First-principles data

gas-phase dissociative ionization e⁻ + 4-MeOC6H4NH2 → C7H8NO (SMILES COc1ccc([NH])cc1) + H⁺ + 2 e⁻, parent molecule: 4-methoxyaniline by CCSD(T)//ωB97X-D3(BJ) -> thermochemical threshold at 0 K 17.34 eV
zinc-blende Ge₀.₅Si₀.₅, Ce atom occupying a Ge lattice site by r²SCAN with HSE06 band edges (remark: a charge may not be stable; not converged with the cell's size; such peaks were too low in GaN; not checked against measurements) -> emission peak energy for radiative electron capture in charge state 0 0.48 eV
bare TiN(100), N atom (in C9H24N3Zr; bonded to 2 C and Zr, and to Ti of the surface; one of 2 alike) of the adsorbed product of the step Zr(NEtMe)4 → Zr(NEtMe)3* + NEtMe*, coverage 0.86 per nm² by RPBE ΔSCF on r²SCAN+rVV10 geometries (remark: not checked against measurements; the product may have lower forms; the hole is probably overscreened in this small cell) -> core-level N 1s binding-energy shift (relative to N bonded to 2 C and Zr in gaseous Zr(NEtMe)4, after adding the adsorbate-free surface's work function) -0.95 eV
Ir(111) with 8.8 O per nm² on its terrace, etch step *IrO2 + *O → IrO3(g) (the Ir is an adatom, and takes O from the terrace), 1.02 nm² cell by r²SCAN+rVV10 (remark: its electronic state is in doubt; the open-shell product is less sure) -> zero-point correction to the reaction energy to the separated products -0.07 eV
F on O's site in amorphous In-Ga-Zn oxide (In:Ga:Zn = 1:4:1), at an O site originally bonded to Ga at 1.82 Å, Ga at 1.83 Å, Zn at 2.02 Å by HSE06 (relaxed in HSE06) (remark: a learned potential made the glass; not checked against measurements; one site in one model; it settled at another place or with other bonds; includes a lasting rearrangement of the glass) -> Fermi level, counted upwards from the conduction band minimum, at which the ion takes two electrons and parts into a neutral O vacancy and a distant ion (charge +1) 0.22 eV
bare rutile TiO2(110), etch step *Ti + *OH + HF(g) → *Ti-F + H2O(g) (HF turning OH into H2O; once the site has reacted with 1 HF), 1.15 nm² cell by RPBE//r²SCAN+rVV10 (remark: not checked against measurements; sensitive to the slab's thickness) -> energy of the separated products relative to the separated reactants 0.07 eV, overall reaction energy at the most favorable site found, separated reactants to separated products -0.49 eV, ΔE_rxn (separated reactants → adsorbed products, before desorption) -0.68 eV
(2×1)-reconstructed Ge(100) surface with each dimer atom capped by a single H, etch step (*Ge)2GeI2 → the surface without it + GeI2(g) (GeI2 leaving; once the site has reacted with 1 HI), periodic slab with a lateral area of 1.28 nm² by transition-state theory on RPBE//r²SCAN+rVV10 (remark: r2SCAN+rVV10 missed its lab check on barriers; the products lie above the transition state; the saddle may be that of another motion) -> log10 of the barrier-crossing rate constant in s⁻¹ at 25 °C 5.6, log10 of the barrier-crossing rate constant in s⁻¹ at 250 °C 9.2, log10 of the barrier-crossing rate constant in s⁻¹ at 600 °C 11.2
the aqueous conversion of [WOF4(H2O)]⁻ (distorted octahedral, doublet) to [WOF4]⁻ (square pyramidal, doublet), balanced by liquid water by LC-ωPBE-D3(BJ)/SMD//B3LYP-D4 with no outer waters (remark: not checked against measurements) -> standard Gibbs free energy change at 25 °C 8.9 kJ/mol
diamond cubic Si, Au at a substitutional site adjacent to interstitial vanadium, charge +2, spin 1, about C2v symmetry, nucleus: Si with 4 Si at 2.35 to 2.41 Å and 1 V at 2.75 Å, 2.75 Å from the atom with the most spin by PBEsol on HSE06 geometries (remark: the isotropic part lacks core polarization) -> isotropic HFCC of ²⁹Si -0.75 MHz, ²⁹Si anisotropic HFCC A_aniso (A∥ = A_iso + 2A_aniso) -4.99 MHz
4H-SiC, Mg atom occupying a Si lattice site adjacent to antisite Si on the C sublattice, on the hexagonal site of Si and the quasi-cubic site of C, magnetic moment 1 μB at charge +1 and 0 μB at charge 0, metastable configuration at charge 0 by DD-r²SCAN (remark: it has rearranged away from the named sites; one charge is never the lowest (negative U); such values missed their lab check) -> vertical emission energy for recombination of a conduction band electron with the defect in charge state +1 1.77 eV, vertical photoionization energy for electron emission from charge state 0 3.04 eV, vertical emission energy for radiative capture of a hole by the defect in charge state 0 0.47 eV, vertical optical ionization energy, hole to the valence band, initial charge state +1 1.73 eV
α-quartz GeO2 (space group P3121), Cr on Ge's site by hybrid DFT (HSE06) (remark: less sure for a partly filled d or f shell; the host's gap may be too narrow; this method missed its lab check) -> (-1/0) charge transition level below the CBM 0.93 eV
reaction Ru(Me-amd)2(CO)2* → Ru(Me-amd)(CO)2* + Me-amd* on Ru(0001) precovered with 3.8 NH per nm², 1.59 nm² cell, Me-amd: N,N'-dimethylacetamidinate by RPBE//rev-vdW-DF2 (remark: the barrier may be far too high, as the path may not begin at the reactant's lowest pose; DFT didn't follow the whole path; the reactant is unbound in this method, so this means little) -> activation energy (Ea) relative to the adsorbed reactant state 0.16 eV